Computed values

Formula, Space group, Case, Theory, Remark, Result
wurtzite gallium mononitride, P6₃mc, "Ir_Ga center, defect charge +2, conc. 1E20 cm-3, w/o free-carrier scattering, directional avg.", r2SCAN + T-matrix and Boltzmann transport, this method missed its lab check on dopants that give free carriers; the defect's scattering is probably a little low, lattice thermal conductivity at 300 K (free paths limited by boundaries to 20 nm) 15.2 W/(m K); lattice thermal conductivity at 300 K (free paths limited by boundaries to 100 nm) 29.8 W/(m K); lattice thermal conductivity at 300 K (free paths limited by boundaries to 1000 nm) 48.3 W/(m K)
cubic boron monoarsenide, -, "Ge_As center, 1E20 defects/cc, defect charge -1, free-carrier scattering off", r2SCAN + T-matrix and Boltzmann transport, this method missed its lab check on dopants that give free carriers; the change in the bonds probably reaches beyond the atoms calculated, lattice thermal conductivity at 300 K (with only the defect's mass change) 1380 W/(m K); lattice thermal conductivity at 300 K (with only the defect's force-constant change) 792 W/(m K)
3C-SiC, F-43m, "Co on Si's site, charge +1, no free-carrier scattering, 1e20 defects/cm³", HSE06 (partly with r2SCAN force constants) + T-matrix and Boltzmann transport, "the same calculation in r2SCAN missed its lab check on dopants that give free carriers; the defect's scattering is probably a little low; may not be converged in the phonon mesh; from a small supercell, whose images affect the defect strongly", lattice thermal conductivity at 300 K (free paths limited by boundaries to 20 nm) 30.9 W/(m K); lattice thermal conductivity at 300 K (free paths limited by boundaries to 100 nm) 70.0 W/(m K); lattice thermal conductivity at 300 K (free paths limited by boundaries to 1000 nm) 134 W/(m K)
beta-gallium sesquioxide, -, "N_O center, defect of charge -1 on the threefold O site shared by two Ga-centered tetrahedra, ignoring phonon scattering by free carriers, mean over all directions", PBEsol (partly with r2SCAN force constants) + T-matrix and Boltzmann transport, the same calculation in r2SCAN missed its lab check on dopants that give free carriers; the defect's scattering is probably a little low, lattice thermal conductivity at 300 K (1e17 defects/cm³) 17.0 W/(m K); lattice thermal conductivity at 300 K (1e18 defects/cm³) 17.0 W/(m K); lattice thermal conductivity at 300 K (1e19 defects/cm³) 16.9 W/(m K); lattice thermal conductivity at 300 K (1e20 defects/cm³) 16.4 W/(m K); lattice thermal conductivity at 300 K (1e21 defects/cm³) 13.5 W/(m K)
zinc-blende indium monophosphide, F4̄3m, "H_P center, neutral, off-site H, vacancy–interstitial-like, defect concentration 1×10²⁰ cm⁻³", HSE06 (partly with r2SCAN force constants) + T-matrix and Boltzmann transport, the same calculation in r2SCAN missed its lab check, lattice thermal conductivity at 300 K (with only the defect's mass change) 63.6 W/(m K); lattice thermal conductivity at 300 K (with only the defect's force-constant change) 18.0 W/(m K)
monoclinic hafnium(IV) oxide, P2₁/c, "C_O center, three-coordinate oxygen site, charge state -2, defect density 1 × 10^20 cm^-3, without electron-phonon scattering, orientationally averaged", HSE06 (partly with r2SCAN force constants) + T-matrix and Boltzmann transport, the same calculation in r2SCAN missed its lab check on dopants that give free carriers; the defect's scattering is probably a little low; the host's anharmonic force constants fit less well than usual, lattice thermal conductivity at 300 K (free paths limited by boundaries to 20 nm) 4.77 W/(m K); lattice thermal conductivity at 300 K (free paths limited by boundaries to 100 nm) 7.08 W/(m K); lattice thermal conductivity at 300 K (free paths limited by boundaries to 1000 nm) 9.70 W/(m K)
diamond cubic elemental silicon, Fd3̄m, "Ir_Si center, 1E20 defects/cc, defect charge +1, free-carrier scattering off", HSE06 (partly with r2SCAN force constants) + T-matrix and Boltzmann transport, "the same calculation in r2SCAN missed its lab check on dopants that give free carriers; from a small supercell, whose images affect the defect strongly", lattice thermal conductivity at 300 K (with only the defect's mass change) 61.9 W/(m K); lattice thermal conductivity at 300 K (with only the defect's force-constant change) 138 W/(m K)
B1 magnesium monoxide, -, "Ge_Mg center, 1E20 defects/cc, defect charge +2, free-carrier scattering off", PBEsol (partly with r2SCAN force constants) + T-matrix and Boltzmann transport, the same calculation in r2SCAN missed its lab check on dopants that give free carriers; the defect's scattering is probably a little low, lattice thermal conductivity at 300 K (free paths limited by boundaries to 20 nm) 16.8 W/(m K); lattice thermal conductivity at 300 K (free paths limited by boundaries to 100 nm) 25.8 W/(m K); lattice thermal conductivity at 300 K (free paths limited by boundaries to 1000 nm) 34.2 W/(m K)
diamond (carbon), -, "W_C center, neutral charge state, spin moment 2 μB, defect density 1×10²⁰ cm⁻³", PBEsol (partly with r2SCAN force constants) + T-matrix and Boltzmann transport, "the same calculation in r2SCAN missed its lab check; leaves out scattering by the defect's spin or reorientation; from a small supercell, whose images affect the defect strongly", lattice thermal conductivity at 300 K (free paths limited by boundaries to 20 nm) 61.9 W/(m K); lattice thermal conductivity at 300 K (free paths limited by boundaries to 100 nm) 160 W/(m K); lattice thermal conductivity at 300 K (free paths limited by boundaries to 1000 nm) 287 W/(m K)
B3 aluminium arsenide, -, "W_Al center, q = +1, S = 2/2, without phonon–carrier scattering, n_def = 1×10²⁰ cm⁻³", r2SCAN + T-matrix and Boltzmann transport, this method missed its lab check on dopants that give free carriers; leaves out scattering by the defect's spin or reorientation, lattice thermal conductivity at 300 K (with only the defect's mass change) 32.7 W/(m K)
c-boron nitride, -, "Fe_B center, neutral charge state, spin moment 5 μB, defect density 1×10²⁰ cm⁻³", HSE06 (partly with r2SCAN force constants) + T-matrix and Boltzmann transport, the same calculation in r2SCAN missed its lab check; leaves out scattering by the defect's spin or reorientation, lattice thermal conductivity at 300 K (with only the defect's mass change) 407 W/(m K); lattice thermal conductivity at 300 K (with only the defect's force-constant change) 479 W/(m K)
wurtzite aluminium nitride, P6₃mc, "Ca_Al center, -1 charge state, excluding phonon scattering by free carriers, isotropic average", HSE06 (partly with r2SCAN force constants) + T-matrix and Boltzmann transport, the same calculation in r2SCAN missed its lab check on dopants that give free carriers; the defect's scattering is probably a little low, lattice thermal conductivity at 300 K (1e17 defects/cm³) 339 W/(m K); lattice thermal conductivity at 300 K (1e18 defects/cm³) 331 W/(m K); lattice thermal conductivity at 300 K (1e19 defects/cm³) 281 W/(m K); lattice thermal conductivity at 300 K (1e20 defects/cm³) 161 W/(m K); lattice thermal conductivity at 300 K (1e21 defects/cm³) 58.7 W/(m K)
wurtzite beryllium monoxide, -, "Cr_Be center, defects with charge -1 and 5 unpaired electrons, no phonon scattering by free carriers, mean over crystal directions", PBEsol (partly with r2SCAN force constants) + T-matrix and Boltzmann transport, the same calculation in r2SCAN missed its lab check on dopants that give free carriers; the defect's scattering is probably a little low; leaves out scattering by the defect's spin or reorientation, lattice thermal conductivity at 300 K (1e17 defects/cm³) 370 W/(m K); lattice thermal conductivity at 300 K (1e18 defects/cm³) 363 W/(m K); lattice thermal conductivity at 300 K (1e19 defects/cm³) 310 W/(m K); lattice thermal conductivity at 300 K (1e20 defects/cm³) 156 W/(m K); lattice thermal conductivity at 300 K (1e21 defects/cm³) 44.2 W/(m K)
α-aluminum(III) oxide, R3̄c, "Zr_Al center, defect charge +1, conc. 1E20 cm-3, w/o free-carrier scattering, directional avg.", PBEsol (partly with r2SCAN force constants) + T-matrix and Boltzmann transport, the same calculation in r2SCAN missed its lab check on dopants that give free carriers, lattice thermal conductivity at 300 K (with only the defect's mass change) 29.8 W/(m K)
zinc-blende GeSi, -, "Ni_Si center, ordered approximant, 1×10²⁶ neutral defects/m³", r2SCAN + T-matrix and Boltzmann transport, "this method missed its lab check; rough, as its electronic state depends on the k-points; the real, disordered material conducts heat much less well", lattice thermal conductivity at 300 K (free paths limited by boundaries to 20 nm) 6.85 W/(m K); lattice thermal conductivity at 300 K (free paths limited by boundaries to 100 nm) 12.2 W/(m K); lattice thermal conductivity at 300 K (free paths limited by boundaries to 1000 nm) 16.4 W/(m K)
beta-trisilicon tetranitride, -, "Sn_Si center, neutral defects, 1 × 10²⁰ cm⁻³, directionally averaged", PBEsol (partly with r2SCAN force constants) + T-matrix and Boltzmann transport, the same calculation in r2SCAN missed its lab check; may not be converged in the phonon mesh; this method makes the pure crystal's conductivity far too high, lattice thermal conductivity at 300 K (free paths limited by boundaries to 20 nm) 16.0 W/(m K); lattice thermal conductivity at 300 K (free paths limited by boundaries to 100 nm) 27.3 W/(m K); lattice thermal conductivity at 300 K (free paths limited by boundaries to 1000 nm) 39.9 W/(m K)
c-boron monophosphide, -, "Cr_B center, neutral charge state, spin moment 3 μB, defect density 1×10²⁰ cm⁻³", HSE06 (partly with r2SCAN force constants) + T-matrix and Boltzmann transport, "the same calculation in r2SCAN missed its lab check; leaves out scattering by the defect's spin or reorientation; rough, as its electronic state depends on the k-points; rough, as an atom is too loosely held to be harmonic", lattice thermal conductivity at 300 K (free paths limited by boundaries to 20 nm) 24.8 W/(m K); lattice thermal conductivity at 300 K (free paths limited by boundaries to 100 nm) 49.9 W/(m K); lattice thermal conductivity at 300 K (free paths limited by boundaries to 1000 nm) 72.5 W/(m K)
rhombohedral ZnInGaO₄ (IGZO), R3m, "Cr_Zn center, ordered host, defect charge +2, spin moment 2 μB per defect, carrier scattering of phonons omitted, direction-averaged", PBEsol (partly with r2SCAN force constants) + T-matrix and Boltzmann transport, "the same calculation in r2SCAN missed its lab check on dopants that give free carriers; the defect's scattering is probably a little low; leaves out scattering by the defect's spin or reorientation; the real, disordered material conducts heat much less well", lattice thermal conductivity at 300 K (1e17 defects/cm³) 23.2 W/(m K); lattice thermal conductivity at 300 K (1e18 defects/cm³) 23.2 W/(m K); lattice thermal conductivity at 300 K (1e19 defects/cm³) 22.7 W/(m K); lattice thermal conductivity at 300 K (1e20 defects/cm³) 19.8 W/(m K); lattice thermal conductivity at 300 K (1e21 defects/cm³) 12.4 W/(m K)
diamond-cubic germanium, Fd3̄m, "Pᵢ center, q = +1, no scattering by free electrons or holes", r2SCAN + T-matrix and Boltzmann transport, "this method missed its lab check on dopants that give free carriers; rough, as it's largely extrapolated to long waves", lattice thermal conductivity at 300 K (1e21 defects/cm³) 5.87 W/(m K)
rutile SnO2, P42/mnm, "Fe on Sn's site, charge +1, 3 unpaired electrons, no free-carrier scattering, averaged over directions", PBEsol (partly with r2SCAN force constants) + T-matrix and Boltzmann transport, the same calculation in r2SCAN missed its lab check on dopants that give free carriers; the defect's scattering is probably a little low; leaves out scattering by the defect's spin or reorientation; the change in the bonds probably reaches beyond the atoms calculated; sensitive to a small gap between the defect's levels, lattice thermal conductivity at 300 K (1e17 defects/cm³) 38.4 W/(m K); lattice thermal conductivity at 300 K (1e18 defects/cm³) 38.3 W/(m K); lattice thermal conductivity at 300 K (1e19 defects/cm³) 37.3 W/(m K); lattice thermal conductivity at 300 K (1e20 defects/cm³) 30.6 W/(m K); lattice thermal conductivity at 300 K (1e21 defects/cm³) 16.4 W/(m K)